Formula  System  Functional  Remark  Result
Ni4 cluster adsorbed on clean MgO(100)  lowest flat-lying form  r2SCAN+rVV10  -  r_min(Ni-Ni) within the cluster 2.27 angstrom; nearest-neighbor distance to a surface O atom 2.00 angstrom; cluster net charge from Bader analysis -0.38 e; Hirshfeld-partitioned net spin moment on the supported cluster 0.0 Bohr magnetons; cluster/support interaction energy with the isolated cluster kept at its adsorbed geometry (positive for attraction) 3.70 eV
amorphous InGaZnO4 of low density (5.53 g/cm³)  O atom (neighbours Ga at 1.87 Å (which has 4 O), In at 2.15 Å (5 O), In at 2.19 Å (5 O); 2.86 Å from the defect) at an O vacancy (charge 0; the missing O was bonded to 3 In; nearest metals In at 1.8 Å, In at 2.3 Å, In at 2.3 Å, Ga at 3.6 Å and Zn at 3.6 Å)  r2SCAN with a full core hole  such values missed their lab check; a learned potential made the glass  chemical shift of the O K absorption edge onset vs. the same atom with the defect absent -0.40 eV; shift in the center of gravity of the O K-edge absorption relative to the same atom without the defect 0.06 eV
isolated Ru adatom on free-standing 1H-phase monolayer MoS2 with one S vacancy in the top surface, strained biaxially by +2% (tensile)  where it lands from above, in a periodic sheet of 80 atoms  r2SCAN+rVV10  -  highest occupied eigenvalue aligned to the electrostatic vacuum potential on the atom's side -5.45 eV; energy of the lowest unoccupied state referenced to the atom-side vacuum level -4.59 eV
reaction Ti(N(CH3)2)(NH2)* → Ti(N(CH3)2)* + NH2* on N/Ti-terminated TiN(100)  -  harmonic transition-state theory on RPBE//rev-vdW-DF2  the saddle has no imaginary mode on a rigid slab  log10(k_f/s⁻¹) at 200 °C -9.5; log10(k_f/s⁻¹) at 300 °C -5.6; log10(k_f/s⁻¹) at 400 °C -2.9; log10 of the backward rate constant in site⁻¹ s⁻¹ at 300 °C and unit coverages 9.1